Computed values

According to ωB97X-D3(BJ), the gas-phase reaction Al(CH3CH(CH3)O)(CH3)2 + B(OH)(OSiH3)2 → Al(OB(OSiH3)2)(CH3CH(CH3)O)(CH3) + CH4 (second reactant: a molecular model of boron's hydroxyl; surface modeled: silica) has an activation entropy ΔS‡ at 298 K and 1 bar for the singlet pathway from isolated reactants of -223.5 J/(mol K) and a zero-point energy correction to the activation enthalpy from separated reactants (singlet pathway) of -3.6 kJ mol⁻¹. At the ωB97X-D3(BJ) level, the gas-phase protolysis Al(CH3)3 + CH3CH(CH3)OH → Al(CH3CH(CH3)O)(CH3)2 + CH4 shows an activation entropy ΔS‡ at 298 K and 1 bar for the singlet pathway from isolated reactants of -179.3 J/(mol K) and a zero-point energy correction to the activation enthalpy from separated reactants (singlet pathway) of -2.4 kJ mol⁻¹. At the ωB97X-D3(BJ) level, the gas-phase reaction CoCp(CO) + cyclo[NHSiH2NHSiH2] → CoH(cyclo[NSiH2NHSiH2])Cp(CO) (second reactant: a molecular model of a silazane ring of two Si; surface modeled: silicon nitride) (remark: a structure keeps a stray imaginary mode) shows an activation entropy ΔS‡ at 298 K and 1 bar for the singlet pathway from isolated reactants of -187.4 J/(mol K) and a zero-point energy correction to the activation enthalpy from separated reactants (singlet pathway) of -3.0 kJ mol⁻¹. According to ωB97X-D3(BJ), the gas-phase reaction HCl + cyclo[CH2SiH2CH2SiH2] → CH3SiH2CH2SiH2Cl (second reactant: a molecular model of a carbosilane ring of two Si; surface modeled: a low-k organosilicate) has an activation entropy ΔS‡ at 298 K and 1 bar for the singlet pathway from isolated reactants of -133.5 J/(mol K) and a zero-point energy correction to the activation enthalpy from separated reactants (singlet pathway) of 5.8 kJ mol⁻¹. At the ωB97X-D3(BJ) level, the gas-phase oxidative addition Pt(acac)2 + NH3 → PtH(acac)2(NH2) (acac: acetylacetonate) shows an activation entropy ΔS‡ at 298 K and 1 bar for the singlet pathway from isolated reactants of -130.4 J/(mol K) and a zero-point energy correction to the activation enthalpy from separated reactants (singlet pathway) of -5.3 kJ mol⁻¹. At the ωB97X-D3(BJ) level, the gas-phase abstraction Al(CH3CH(CH3)O)(CH3)2 + CH3 → Al(CH3C(CH3)O)(CH3)2 + CH4 shows a ΔS‡ (298 K, 1 bar, doublet path, vs. separated reactants) of -140.6 J/(mol K) and a ZPE contribution to ΔH‡ relative to the separated reactants on the doublet surface of -3.4 kJ mol⁻¹. At the ωB97X-D3(BJ) level, the insertion channel of the gas-phase SiF₂ + GeCl₄ reaction leading to GeCl₃SiClF₂ shows an activation entropy ΔS‡ at 298 K and 1 bar for the singlet pathway from isolated reactants of -155.5 J/(mol K) and a zero-point energy correction to the activation enthalpy from separated reactants (singlet pathway) of 3.3 kJ mol⁻¹. According to ωB97X-D3(BJ), the gas-phase reaction HfCpCl3 + Si(OH)(CH3)(OSiH3)2 → Hf(OSi(CH3)(OSiH3)2)Cl3 + CpH (second reactant: a molecular model of a silanol beside a methyl; surface modeled: a low-k organosilicate) (remark: another of the model's groups binds in the highest saddle, which may lie too low) has an activation entropy ΔS‡ at 298 K and 1 bar for the singlet pathway from isolated reactants of -244.2 J/(mol K) and a zero-point energy correction to the activation enthalpy from separated reactants (singlet pathway) of -7.1 kJ mol⁻¹. At the ωB97X-D3(BJ) (ωB97X-V for some structures) level, the gas-phase ligand-exchange reaction MoCl₅ + SiH₂Cl₂ → MoHCl₄ + SiHCl₃ shows a ΔS‡ (298 K, 1 bar, doublet path, vs. separated reactants) of -181.1 J/(mol K) and a ZPE contribution to ΔH‡ relative to the separated reactants on the doublet surface of 2.8 kJ mol⁻¹. At the ωB97X-D3(BJ) level, the formation of MoO(OH)Cl₂I from MoO₂Cl₂ and HI via gas-phase addition shows an activation entropy ΔS‡ at 298 K and 1 bar for the singlet pathway from isolated reactants of -146.0 J/(mol K) and a zero-point energy correction to the activation enthalpy from separated reactants (singlet pathway) of 0.1 kJ mol⁻¹. According to ωB97X-D3(BJ), the gas-phase oxidative addition Rh(acac)(cod) + H2 → RhH2(acac)(cod) (acac: acetylacetonate, cod: 1,5-cyclooctadiene) has an activation entropy ΔS‡ at 298 K and 1 bar for the singlet pathway from isolated reactants of -113.9 J/(mol K) and a zero-point energy correction to the activation enthalpy from separated reactants (singlet pathway) of 12.2 kJ mol⁻¹. According to ωB97X-D3(BJ), Co(CO)₃ + Si₂H₆ → Co(SiH₃)₂(CO)₃ (gas phase, oxidative addition) has a ΔS‡ (298 K, 1 bar, doublet path, vs. separated reactants) of -160.7 J/(mol K) and a ZPE contribution to ΔH‡ relative to the separated reactants on the doublet surface of 4.5 kJ mol⁻¹. At the ωB97X-D3(BJ) level, the gas-phase reaction Ru(C2H5)Cp(CO)2 + SiH(OSiH3)3 → Ru(Si(OSiH3)3)Cp(CO)2 + C2H6 (second reactant: a molecular model of a hydride; surface modeled: silica) shows an activation entropy ΔS‡ at 298 K and 1 bar for the singlet pathway from isolated reactants of -185.5 J/(mol K) and a zero-point energy correction to the activation enthalpy from separated reactants (singlet pathway) of -6.3 kJ mol⁻¹. At the ωB97X-D3(BJ) level, the gas-phase ligand-exchange reaction AlH(CH₃)₂ + SiH₂Cl₂ → Al(CH₃)₂Cl + SiH₃Cl shows an activation entropy ΔS‡ at 298 K and 1 bar for the singlet pathway from isolated reactants of -172.6 J/(mol K) and a zero-point energy correction to the activation enthalpy from separated reactants (singlet pathway) of 9.4 kJ mol⁻¹. According to ωB97X-D3(BJ), the gas-phase abstraction Pt(CH3)2(cod) + OH → Pt(cyclo[CH2CH2CHCHCH2CHCHCH])(CH3)2 + H2O (cod: 1,5-cyclooctadiene) has a ΔS‡ (298 K, 1 bar, doublet path, vs. separated reactants) of -135.3 J/(mol K) and a ZPE contribution to ΔH‡ relative to the separated reactants on the doublet surface of -3.9 kJ mol⁻¹. At the ωB97X-D3(BJ) level, the gas-phase ligand-exchange reaction MoO₂F₂ + Si₂H₆ → MoH(O)₂F + SiH₃SiH₂F shows an activation entropy ΔS‡ at 298 K and 1 bar for the singlet pathway from isolated reactants of -152.7 J/(mol K) and a zero-point energy correction to the activation enthalpy from separated reactants (singlet pathway) of 4.7 kJ mol⁻¹. At the ωB97X-D3(BJ) level, the gas-phase conversion of NbCl₅ to Nb(CH₃O)Cl₄ via protonolysis by CH₃OH with release of HCl shows an activation entropy ΔS‡ at 298 K and 1 bar for the singlet pathway from isolated reactants of -155.2 J/(mol K) and a zero-point energy correction to the activation enthalpy from separated reactants (singlet pathway) of -8.9 kJ mol⁻¹. According to ωB97X-D3(BJ), the gas-phase abstraction AlH(CH3)2 + CH3 → AlH(CH2)(CH3) + CH4 has a ΔS‡ (298 K, 1 bar, doublet path, vs. separated reactants) of -129.3 J/(mol K) and a ZPE contribution to ΔH‡ relative to the separated reactants on the doublet surface of -0.6 kJ mol⁻¹. According to ωB97X-D3(BJ), the gas-phase reaction Si(CH3)3(NHSi(CH3)3) + Si(OH)(NH2)3 → Si(CH3)3(OSi(NH2)3) + Si(CH3)3(NH2) (second reactant: a molecular model of a silanol on nitride; surface modeled: silicon nitride) has an activation entropy ΔS‡ at 298 K and 1 bar for the singlet pathway from isolated reactants of -217.5 J/(mol K) and a zero-point energy correction to the activation enthalpy from separated reactants (singlet pathway) of 7.7 kJ mol⁻¹. At the ωB97X-D3(BJ) level, the gas-phase protolysis Pt(MeCp)(CH3)3 + HCl → Pt(CH3)3Cl + MeCpH (MeCpH: 1-methylcyclopentadiene) shows an activation entropy ΔS‡ at 298 K and 1 bar for the singlet pathway from isolated reactants of -147.6 J/(mol K) and a zero-point energy correction to the activation enthalpy from separated reactants (singlet pathway) of 3.0 kJ mol⁻¹. According to ωB97X-D3(BJ), CuCl + CH₃OH → CuH(CH₃O)Cl (gas phase, oxidative addition) has an entropy of activation at 298 K and 1 bar relative to the separated reactants on the triplet path of -122.2 J/(mol K) and a zero-point component of ΔH‡ for the S = 1 pathway vs. separated reactants of -15.3 kJ mol⁻¹. At the ωB97X-D3(BJ) level, the gas-phase abstraction Ir(acac)(CO)2 + OH → Ir(CH3C(O)CHC(CH2)O)(CO)2 + H2O (acac: acetylacetonate) shows a ΔS‡ (298 K, 1 bar, doublet path, vs. separated reactants) of -130.3 J/(mol K) and a ZPE contribution to ΔH‡ relative to the separated reactants on the doublet surface of -5.9 kJ mol⁻¹. At the ωB97X-D3(BJ) level, the silylation channel of the gas-phase InCl₃ + Si₂H₆ reaction leading to In(SiH₃)Cl₂ + SiH₃Cl shows an activation entropy ΔS‡ at 298 K and 1 bar for the singlet pathway from isolated reactants of -158.0 J/(mol K) and a zero-point energy correction to the activation enthalpy from separated reactants (singlet pathway) of 6.6 kJ mol⁻¹. At the ωB97X-D3(BJ) level, the gas-phase protolysis Si(CH3)3(N(CH3)2) + HI → SiI(CH3)2(N(CH3)2) + CH4 shows an activation entropy ΔS‡ at 298 K and 1 bar for the singlet pathway from isolated reactants of -157.5 J/(mol K) and a zero-point energy correction to the activation enthalpy from separated reactants (singlet pathway) of 6.1 kJ mol⁻¹. According to ωB97X-D3(BJ), PtCl₂(CO)₂ + CH₄ → PtH(CH₃)Cl₂(CO)₂ (gas phase, oxidative addition) has an activation entropy ΔS‡ at 298 K and 1 bar for the singlet pathway from isolated reactants of -121.2 J/(mol K) and a zero-point energy correction to the activation enthalpy from separated reactants (singlet pathway) of -3.2 kJ mol⁻¹. At the ωB97X-D3(BJ) level, the gas-phase conversion of MoOF₄ to MoOClF₃ via protonolysis by HCl with release of HF shows an activation entropy ΔS‡ at 298 K and 1 bar for the singlet pathway from isolated reactants of -142.2 J/(mol K) and a zero-point energy correction to the activation enthalpy from separated reactants (singlet pathway) of 2.3 kJ mol⁻¹. At the ωB97X-D3(BJ) level, the gas-phase ligand-exchange reaction SiF₄ + BH₃ → SiHF₃ + BH₂F shows an activation entropy ΔS‡ at 298 K and 1 bar for the singlet pathway from isolated reactants of -133.1 J/(mol K) and a zero-point energy correction to the activation enthalpy from separated reactants (singlet pathway) of 15.1 kJ mol⁻¹. According to ωB97X-D3(BJ), the gas-phase conversion of HfCl₄ to Hf(HCOO)Cl₃ via protonolysis by HCOOH with release of HCl has an activation entropy ΔS‡ at 298 K and 1 bar for the singlet pathway from isolated reactants of -153.4 J/(mol K) and a zero-point energy correction to the activation enthalpy from separated reactants (singlet pathway) of -6.7 kJ mol⁻¹. According to ωB97X-D3(BJ), the gas-phase oxidative addition RhCp + HI → RhHCpI has an entropy of activation at 298 K and 1 bar relative to the separated reactants on the triplet path of -107.2 J/(mol K) and a zero-point component of ΔH‡ for the S = 1 pathway vs. separated reactants of 1.6 kJ mol⁻¹. At the ωB97X-D3(BJ) level, the gas-phase ligand-exchange reaction WCl₆ + AlI₃ → WCl₅I + AlClI₂ shows an activation entropy ΔS‡ at 298 K and 1 bar for the singlet pathway from isolated reactants of -173.2 J/(mol K) and a zero-point energy correction to the activation enthalpy from separated reactants (singlet pathway) of 3.1 kJ mol⁻¹. At the ωB97X-D3(BJ) level, the formation of HfCl₃ and CH₃Cl from HfCl₄ and CH₃ via gas-phase abstraction shows a ΔS‡ (298 K, 1 bar, doublet path, vs. separated reactants) of -117.7 J/(mol K) and a ZPE contribution to ΔH‡ relative to the separated reactants on the doublet surface of 15.1 kJ mol⁻¹. At the ωB97X-D3(BJ) level, RhCl(CO)₂ + Si₂H₆ → Rh(SiH₃)₂Cl(CO)₂ (gas phase, oxidative addition) shows an activation entropy ΔS‡ at 298 K and 1 bar for the singlet pathway from isolated reactants of -172.9 J/(mol K) and a zero-point energy correction to the activation enthalpy from separated reactants (singlet pathway) of 4.4 kJ mol⁻¹.